TM predicts that AlB2-type ZrB2 (P6/mmm, #191) has a density of electronic states g(E) within roughly 0.4 eV on either side of the Fermi level of 0.104 states/eV per atom.
r2SCAN predicts that Hf3Ti5Zn2 (Amm2) has a density of electronic states g(E) within roughly 0.4 eV on either side of the Fermi level of 1.096 states/eV per atom and a mixing enthalpy with respect to I4/mmm Ti4Zn and I4/mmm Hf4Zn of 22.48 meV per atom.